Computed values

At the r²SCAN level, tetragonal In3La2Sr (No. 123) shows a shear modulus of 20.3 GPa, an elastic modulus of 52.6 GPa, a Poisson ratio of 0.29, a mass density of 6.17 g/cm³, a hydrostatic bulk modulus of 42.3 GPa and a universal anisotropy index (5G_V/GR + KV/KR − 6) of 2.3.